According to DD-RSH-CAM, orthorhombic C2H4Se2 (No. 33) has a calculated minimum vertical band gap of 3.841 eV.

At the MACE-MPA-0+D3(BJ) (machine-learned potential) level, trigonal W2S2SeTe (No. 156) ((0001) in-plane biaxial strain of -1%) shows a cell volume per atom of 20 Å3/atom.